Simulation summary

We ran PET-MAD-S 1.6 (machine-learned potential) on tetragonal TiNb$_{2}$Ge$_{2}$ [P4/mbm] (remark: without LO-TO splitting) and found that its maximum zone-center phonon frequency (no LO-TO splitting) is 308 1/cm. When InGeTe3 [P21/m] is calculated with r2SCAN (remark: without LO-TO splitting), the maximum zone-center phonon frequency (no LO-TO splitting) is 194 1/cm. When monoclinic BeCuGaSe$_{3}$ [Cm] is calculated with PBEsol (remark: without LO-TO splitting), the maximum zone-center phonon frequency (no LO-TO splitting) is 516 1/cm. When tetragonal Mg$_{5}$Rh$_{4}$Pd [P4/mmm] is calculated with PET-OMAD-S (machine-learned potential) (remark: without LO-TO splitting), the maximum zone-center phonon frequency (no LO-TO splitting) is 329 1/cm. When monoclinic Ti$_{2}$TaMo$_{6}$ [C2/m] is calculated with PET-MAD-S 1.6 (machine-learned potential) (remark: without LO-TO splitting), the maximum zone-center phonon frequency (no LO-TO splitting) is 241 1/cm. When TiTa2Ge2 [P4/mbm] is calculated with PBEsol (remark: without LO-TO splitting), the maximum zone-center phonon frequency (no LO-TO splitting) is 331 1/cm. When rhombohedral Al3GaInSb5 [R3m, rhombohedral] is calculated with MACE-MPA-0 (machine-learned potential) (remark: without LO-TO splitting), the maximum zone-center phonon frequency (no LO-TO splitting) is 284 1/cm. We ran PET-OMat-S (machine-learned potential) on tetragonal W$_{2}$Al$_{5}$ [P4/mbm] (remark: without LO-TO splitting) and found that its maximum zone-center phonon frequency (no LO-TO splitting) is 390 1/cm.